Calculated properties

r2SCAN+rVV10 run on CsRb(SeH)2 [I4/m] finished: valence-band hole effective mass within the ab plane = 2.1 m_e, hole effective mass along c = 0.51 m_e
r2SCAN run on RbCdBe2F8 [C2/m] finished: effective mass of holes in the b direction = 1.3 m_e, hole effective mass m_h* normal to the (001) plane = 7.2 m_e
r2SCAN run on Sr5ZrTi4O15 [P4/mmm] finished: valence-band hole effective mass within the ab plane = 2.1 m_e, hole effective mass along c = 4.3 m_e
r2SCAN+U run on Pb2CrUO6 [C2/m] finished: hole eff. mass (2° from a) = 13 m_e, effective mass of holes in the b direction = 16 m_e
r2SCAN+U run on Mg6NiCoO8 [P4/mmm] finished: valence-band hole effective mass within the ab plane = 2.7 m_e
r2SCAN+U run on CsMnCl3·2H2O [Pcca] finished: effective mass of holes in the b direction = 7.1 m_e
r2SCAN run on Zn2Ga2O5 [R3m] finished: valence-band hole effective mass within the ab plane = 1.6 m_e
r2SCAN run on Ba2CaO2F2 [I4/mmm] finished: valence-band hole effective mass within the ab plane = 0.96 m_e
r2SCAN+rVV10 run on Sn4TeS3 [Pm] finished: effective mass of holes in the b direction = 0.22 m_e, hole eff. mass (2° from a) = 0.56 m_e, m_h* (2° from c*) = 11 m_e
r2SCAN run on MgScAlS4 [Imma] finished: effective mass of holes in the a direction = 0.76 m_e, hole effective mass along c = 1.0 m_e, effective mass of holes in the b direction = 1.8 m_e
r2SCAN run on TlSrIO6 [P312] finished: valence-band hole effective mass within the ab plane = 8.0 m_e, hole effective mass along c = 21 m_e
r2SCAN+rVV10 run on CH4EuNaO7P2 [P21/c] finished: m_h at 10° to [001] = 31 m_e, hole mass 10° off the bc-plane normal = 39 m_e
r2SCAN run on Li3TbSc2Se6 [C2/m] finished: m_h* (3° from c*) = 0.70 m_e, effective mass of holes in the b direction = 0.82 m_e, hole eff. mass (3° from a) = 0.85 m_e
r2SCAN+rVV10 run on KAuCl4 [P21/c] finished: m_h at 2° to [001] = 2.1 m_e, effective mass of holes in the b direction = 5.5 m_e, hole mass 2° off the bc-plane normal = 21 m_e
r2SCAN run on BaCu(SeO3)2 [Pmn21] finished: effective mass of holes in the b direction = 1.0 m_e, effective mass of holes in the a direction = 44 m_e
r2SCAN+rVV10 run on RbAgSrCl4 [P21/m] finished: effective mass of holes in the b direction = 0.79 m_e, hole mass 9° off the bc-plane normal = 15 m_e, m_h at 9° to [001] = 29 m_e
r2SCAN+rVV10 run on Cu2P8Se3Br2 [Pbcm] finished: hole effective mass along c = 1.2 m_e, effective mass of holes in the a direction = 6.5 m_e, effective mass of holes in the b direction = 7.1 m_e
r2SCAN+rVV10 run on CrSiSe3 [R-3] finished: valence-band hole effective mass within the ab plane = 0.51 m_e, hole effective mass along c = 15 m_e
r2SCAN+rVV10 run on K3La3CeSe8 [R-3m] finished: valence-band hole effective mass within the ab plane = 2.1 m_e, hole effective mass along c = 6.8 m_e
r2SCAN+U+rVV10 run on MnPtI6 [P-31m] finished: valence-band hole effective mass within the ab plane = 1.7 m_e, hole effective mass along c = 3.4 m_e
r2SCAN run on Fr2OsO2F4 [C2/m] finished: effective mass of holes in the b direction = 18 m_e, effective mass of holes in the a direction = 50 m_e
r2SCAN run on Rb2SnW3O12 [C2] finished: hole effective mass at 5° from [10−1] = 3.9 m_e, m_h* (25° from c*) = 7.4 m_e, effective mass of holes in the b direction = 8.3 m_e
r2SCAN run on Sr2GdRuO6 [C2/m] finished: hole effective mass perpendicular to the bc plane = 2.2 m_e, hole effective mass along c = 5.2 m_e, effective mass of holes in the b direction = 5.3 m_e
r2SCAN+rVV10 run on CmOI [P4/nmm] finished: valence-band hole effective mass within the ab plane = 0.79 m_e, hole effective mass along c = 9.1 m_e
r2SCAN run on CrVSe3 [P21/m] finished: effective mass of holes in the b direction = 1.4 m_e, hole eff. mass (7° from a) = 1.6 m_e, m_h* (7° from c*) = 1.9 m_e
r2SCAN+U+rVV10 run on Cs3Na3MnCl8 [R-3m] finished: valence-band hole effective mass within the ab plane = 8.7 m_e
r2SCAN+rVV10 run on C16H11ClN2O4 [P-1] finished: hole effective mass m_h* at 8° from [010] = 4.0 m_e, hole effective mass at 10° from [101] = 16 m_e
r2SCAN run on K2SrOsO6 [I4/m] finished: valence-band hole effective mass within the ab plane = 5.5 m_e, hole effective mass along c = 2.7 m_e
r2SCAN run on Ti3Sb2(PO4)6 [R3] finished: valence-band hole effective mass within the ab plane = 8.6 m_e, hole effective mass along c = 14 m_e
r2SCAN+rVV10 run on Ba3Se2S [P-3m1] finished: valence-band hole effective mass within the ab plane = 0.96 m_e, hole effective mass along c = 0.92 m_e
r2SCAN+U run on Na2TlMnF8 [C2/m] finished: hole effective mass along c = 2.7 m_e
r2SCAN run on RaPtTeO6 [P312] finished: valence-band hole effective mass within the ab plane = 8.9 m_e, hole effective mass along c = 5.7 m_e